formula; symmetry; case; functional; CBM depth below vacuum [eV]
Na2Te; Fm-3m; (110) surface, 10.2 Å film; PBEsol; 2.58